First-principles data

| formula | symmetry | case | functional | remark | result |
|---|---|---|---|---|---|
| the reaction N2O* → N2* + O* on Ir(111) precovered with 3.1 acac per nm² | - | 1.61 nm² cell, acac: acetylacetonate | harmonic transition-state theory on RPBE//rev-vdW-DF2 | an adsorbed state may be short-lived; the layer has a lower arrangement that the search missed; the search may have missed a lower arrangement of the layer; the reactant is unbound in this method, so this means little | decadic logarithm of the forward rate coefficient in s⁻¹ at 200 °C 12.7; decadic logarithm of the forward rate coefficient in s⁻¹ at 300 °C 12.8; decadic logarithm of the forward rate coefficient in s⁻¹ at 400 °C 12.8 |
| 4H-SiC | - | Sc_Si–Ti_Si, 4H polytype, charge 0, spin 1/2, on the quasi-cubic site of Si and the quasi-cubic site of Si, about C1 symmetry, nucleus: Sc with 4 C at 2.08 to 2.17 Å, part of the defect, 2.17 Å from the atom with the most spin | HSE06 | not checked against measurements | nuclear quadrupole coupling constant of ⁴⁵Sc -17.0 MHz; EFG asymmetry (Vxx − Vyy)/Vzz 0.68 |
| β-Si3N4 | P63/m | Ge on Si's site next to P on Si's site, net spin 1 μB at charge 0 and 0 μB at charge -1, in a metastable form at charge -1 | HSE06 | one charge is never the lowest (negative U); such values missed their lab check | reorganisation energy λ for q = 0, starting at the q = -1 equilibrium geometry 1.71 eV; Huang–Rhys factor on the q = 0 potential energy surface, starting from the q = -1 structure 42; effective phonon energy at charge 0, 0/-1 configuration coordinate 37 meV; reorganisation energy λ for q = -1, starting at the q = 0 equilibrium geometry 1.32 eV; Huang–Rhys factor on the q = -1 potential energy surface, starting from the q = 0 structure 31; effective phonon energy at charge -1, 0/-1 configuration coordinate 37 meV |
| HfO2 | #29 | Sr_Hf–H_i, charge -1, C1 symmetry, local vibrational mode: the 3rd highest of 3, a bend or wag of H across its bond to O | HSE06 at r2SCAN's lattice | the structure may be metastable in r2SCAN; may lie within the host's longitudinal optical band | harmonic vibrational frequency 833 cm-1 |
| 2H-MoSe2 | - | K_Mo defect | r2SCAN+rVV10 | - | r_min(K–Se), charge state q = +1 2.75 Å; potassium displacement from the lattice site in the +1 charge state 0.65 Å; r_min(K–Se), charge state q = 0 2.74 Å; potassium displacement from the lattice site in the 0 charge state 0.49 Å; r_min(K–Se), charge state q = -2 2.78 Å; potassium displacement from the lattice site in the -2 charge state 0.04 Å |
| HfZrO4 | #7 | W_Hf defect, polar orthorhombic phase, Hf and Zr in alternate (001) planes, charge +1, spin 1/2, about C1 symmetry, nucleus: Zr with 7 O at 2.03 to 2.28 Å, 3.49 Å from the atom with the most spin | r2SCAN on HSE06 geometries | not checked against measurements | quadrupolar coupling constant of ⁹¹Zr 23.4 MHz |
| α-cristobalite SiO2(101) with 4.9 single silanols per nm² | - | band of the O-H stretch of OH bonded to Zr (one mode per cell) at the reacting site after the step Zr-O-H* + HfCl4 → Zr-O-HfCl3* + HCl (earlier: ZrCl4 binds at O-H and loses Cl as HCl, then H2O replaces the grafted group's Cl with OH, releasing HCl (three times)), 1.6 nm² cell | r2SCAN+rVV10 | the product may have lower forms | average interatomic distance in the bonds that stretch 0.959 Å; Cartesian force constant of the bonded pair projected onto the bond axis 50.8 eV/Å² |
| SiHI2 adsorbed on Ru/Si-terminated CsCl-type RuSi(110) precovered with 3.1 PF3 per nm² | - | in-plane cell area 0.97 nm² | r2SCAN+rVV10//rev-vdW-DF2 | the same calculation in rev-vdW-DF2 missed its lab check on clean surfaces | ΔE_form with HI, SiH4 and H2 gases as the energy reference -3.03 eV; adsorption energy difference from the bare surface (positive if weaker) 0.61 eV |
| a-InGaZnO (In:Ga:Zn = 3:2:1) | - | In atom (bonded to 5 O at 2.07 to 2.23 Å), quenched, defect-free, sample ID 3 | LAK on r2SCAN geometries | such values missed their lab check, which had only other elements; a learned potential made the glass | QCC C_Q for In-115 262 MHz |
| HfS2 in space group P-3m1 doped to 1.7×10²¹ cm⁻³ with V on the Hf sublattice (11.1% of sites) | - | layered bulk, neutral dopants in a periodic supercell, undoped r2SCAN+rVV10 lattice parameters, without SOC | HSE06 on r2SCAN+rVV10 geometries | not checked against measurements | calculated average minority-spin in-gap impurity band energy relative to the VBM 1.74 eV; calculated E_min − EV for the minority-spin impurity band in the band gap 1.65 eV; calculated upper edge of the minority-spin impurity band in the gap, measured from the valence band maximum 1.87 eV; occupied fraction of the minority-spin impurity band in the gap 0.0 %; V-projected weight of the in-gap impurity band (minority spin) 52 %; projection of the spin-down (minority) in-gap impurity band onto the atoms adjacent to V 8 % |
| amorphous In-Ga-Zn oxide (In:Ga:Zn = 1:2:1) | - | H atom (neighbours Ga at 1.55 Å (which has 3 O); nearest O at 2.74 and 2.81 Å) at an O vacancy holding one H (charge +1; as H on metal; the missing O was bonded to 1 In and 2 Ga; nearest metals Ga at 1.8 Å, Ga at 2.2 Å, In at 3.3 Å, In at 3.4 Å and Ga at 3.5 Å) | HSE06 on r2SCAN geometries | such values missed their lab check, which had only other elements; a learned potential made the glass | ²H quadrupole coupling constant C_Q 0.086 MHz; electric-field-gradient (EFG) asymmetry η 0.04 |
| CH3CH2CH2CH* → CH3CH2CH2C* + H* step on a θ-CuAl2(101) slab with mixed Al/Cu termination | - | - | RPBE//rev-vdW-DF2 | - | energy barrier for the surface reaction from the adsorbed initial state 1.22 eV |
| clean (111) face of In2O3 in the bixbyite structure | - | etch step *InF + HF(g) → *InF-F + H (on 1 O) (HF splitting its H-F bond; once the site has reacted with 1 HF), simulation cell of 1.78 nm² | r2SCAN+rVV10 | charges from the smooth valence density | net Bader charge on the atoms originating from the gas, with the products adsorbed -0.06 e |
| amorphous Hf0.5Zr0.5O2/amorphous SiO2 heterostructure | - | O atom (bonded to 3 Hf at 1.99 to 2.27 Å; 3.3 Å from the defect's centre; 4.3 Å into the amorphous Hf0.5Zr0.5O2 from the interface) at interstitial H (charge -2; spin moment 1 μB; 4.5 Å into the amorphous Hf0.5Zr0.5O2 from the interface) in a stack | PBEsol ΔSCF on HSE06 geometries | atoms' shifts narrowly missed their lab check; one small model of the interface; includes a wider rearrangement of the stack | O 1s binding energy shift due to initial-state effects, relative to the line averaged over the interior of the amorphous Hf0.5Zr0.5O2 before the defect is introduced -0.72 eV; ΔBE(O 1s), final-state component, w.r.t. avg. BE inside defect-free a-Hf0.5Zr0.5O2 0.09 eV |
| Cl replacing Cu at the Σ5 [001](210) symmetrical tilt boundary of fcc Cu | - | 1 Cl atom per 0.14 nm² of GB, loaded normal to the GB at 0 K, lateral dimensions fixed, 30-site bicrystal, minimum width 3.6 Å, GB spacing 12 Å, strain relative to the clean bicrystal length, tension positive | GGA-PBEsol | - | σnn(ε = 0%) -9.0 GPa; σnn(ε = 3%) -8.2 GPa; σnn(ε = 6%) -4.7 GPa; σnn(ε = 9%) -1.1 GPa; σnn(ε = 12%) 0.8 GPa; σnn(ε = 15%) 1.7 GPa |
| Al | #225 | substitutional-interstitial Ru-O pair (Ru on the Al site), supercell, N_sites = 108 | PBEsol on rescaled r2SCAN geometries | not checked against measurements; may not be converged with the k-mesh | maximum binding energy among the configurations examined (attraction positive) 0.043 eV |